First-principles data

BaI<sub>5</sub>In<sub>3</sub> (No. 63), H at an interstitial site by the study of a defect (r²SCAN+rVV10, against HSE06's band edges, with one trapped carrier's self-interaction removed) -> mid-gap defect formation energy in the most favourable chemical-potential limit 1.25 eV
Br<sub>2</sub>I<sub>4</sub>Pb<sub>3</sub> (No. 166), Bi substituting for Pb by the study of a defect (r²SCAN+rVV10, against HSE06's band edges) -> mid-gap defect formation energy in the most favourable chemical-potential limit 0.84 eV
AcCuSe<sub>2</sub> (No. 62), H at an interstitial site by the study of a defect (r²SCAN, against HSE06's band edges) -> mid-gap defect formation energy in the most favourable chemical-potential limit 1.68 eV
PbThI6 (R-3), Tl on Pb's site by the study of a defect (r²SCAN+rVV10, against HSE06's band edges, with one trapped carrier's self-interaction removed) -> mid-gap defect formation energy in the most favourable chemical-potential limit 0.76 eV, luminescence peak position 1.81 eV, defect capture barrier E<sub>b</sub> (classical) 1.98 eV